Calculated properties

Au<sub>2</sub>GeSe<sub>3</sub> (Cmc2<sub>1</sub>), (100) in-plane biaxial strain of +0.75% by rev-vdW-DF2 => calculated E<sub>g</sub> 0.69 eV
C<sub>8</sub>H<sub>7</sub>SbO<sub>2</sub> (P2<sub>1</sub>) by HSE06+D3 => calculated E<sub>g</sub> 3.29 eV
HgCd<sub>2</sub>SnS<sub>4</sub> (Cmmm) by LDA => calculated E<sub>g</sub> 0.00 eV
Ba<sub>2</sub>SrSn<sub>2</sub>O<sub>7</sub> (I4/mmm), at 10 gigapascals by HSE06 => calculated E<sub>g</sub> 4.46 eV
AsO<sub>2</sub> (C2/c) by HSE06 => calculated E<sub>g</sub> 3.51 eV
LaNd<sub>2</sub>SnO (P4/mmm) by HSE06 => calculated E<sub>g</sub> 0.00 eV
RhPtAgAl (F-43m) by PBEsol+SOC => calculated E<sub>g</sub> 0.00 eV
NbSnS<sub>2</sub>Se<sub>2</sub> (P-3m1), (0001) in-plane biaxial strain of +0.5% by r2SCAN+D3(BJ) => calculated E<sub>g</sub> 0.00 eV
BaIrRh<sub>2</sub>In<sub>4</sub> (R-3m) by HSE06 => calculated E<sub>g</sub> 0.00 eV
Ca<sub>2</sub>BiInS<sub>5</sub> (Cmc2<sub>1</sub>) by PBEsol => calculated E<sub>g</sub> 1.44 eV
Mg<sub>3</sub>TeSe<sub>2</sub> (Immm), +2% biaxial strain in (010), no Poisson relaxation by WC => calculated E<sub>g</sub> 0.82 eV
W3Mo2Ru3 (Pm), at 10 GPa by LDA => calculated E<sub>g</sub> 0.00 eV
Hf<sub>2</sub>Sn<sub>3</sub>S<sub>10</sub> (P-3m1) by revTPSS => calculated E<sub>g</sub> 1.17 eV
C4Cl3CoO4Si (R3), at 3 GPa by PBEsol0 => calculated E<sub>g</sub> 6.02 eV
SnGeSe<sub>2</sub> (R-3m), +3% uniaxial deformation along [11-20] by mBEEF => calculated E<sub>g</sub> 0.00 eV
CaTiNb<sub>2</sub>O<sub>8</sub> (I-4m2) by HSE06 => calculated E<sub>g</sub> 3.37 eV